We ran HSE06+D3 on C6H11AuCl2S3 in P212121 (+1% uniaxial strain parallel to [001]) and found that its theoretical smallest direct gap is 4.708 eV and its directionally averaged hole effective mass (harmonic mean) is 4.861 m_0.
We ran DFT-HSE06 on CoWAs2 in P63/mmc and found that its E_f is -0.08 eV/atom.
We ran DFT-PBEsol on Zr2V2S7Se in Cm (lattice fixed to that of Zr2Sn2S7Se) and found that its N(E) within ~0.4 eV of E_F is 0.364 states/eV per atom, its spin polarization near the Fermi level is 76.84 % and its largest local magnetic moment (spin contribution) is 1.152 μB.
We ran TPSS on Ta3Ru3Pd2 in Pmmm ((100) biaxial strain, ε = -1.5%) and found that its N(E) within ~0.2 eV of E_F is 0.734 states/eV per atom.
When TiSnSSe3 in Cm is calculated with r²SCAN+D3(BJ), the N(E) within ~0.2 eV of E_F is 0.241 states/eV per atom.
We ran LDA+U on Cu2NiMoO6 in R3 and found that its magnetic moment per atom is 0.40 μ_B/atom.
We ran DFT-HSE06 on 36H-carborundum in P3m1 (applied [0001]–[11-20] shear of +2.25%) (remark: doubtful: the result may have an error that comes from the set-up or the analysis) and found that its directionally averaged hole effective mass (harmonic mean) is 1.087 m_0. Experiment gives unstrained SiC (phase not stated) a hole mass of 1 m_e.
When Pb3Zn2Te5 in R-3m is calculated with DFT-PBEsol, the E_f is -0.25 eV/atom.
When Ba2LaTaO6 in R-3 (+1.5% uniaxial strain along [1-100]) is calculated with DFT-HSE06, the volume is 16.1 Å^3/atom.
When ZnGeH6 in R-3 is calculated with WC, the volume is 10.5 Å^3/atom.
We ran DFT-r2SCAN on CsCrSb2S7 in C2 (moments aligned ↑↑↓) and found that its largest local magnetic moment (spin contribution) is 2.763 μB and its magnetic energy difference ΔE vs. the FM-start calculation is 0.194 meV per Cr atom.
We ran DFT-r2SCAN on LiTiPb2O6 in R3 (-1.5% uniaxial strain parallel to [1-100]) and found that its cell parameter along the c axis is 14.77 angstrom, its ρ is 7.477 g/cm3, its mean distance to the closest neighbouring atom is 2.011 angstrom, its smallest first-neighbour distance of lead is 2.133 angstrom, its longest Pb–neighbour distance in the first coordination sphere is 2.363 angstrom and its average transverse strain is 0.565 %.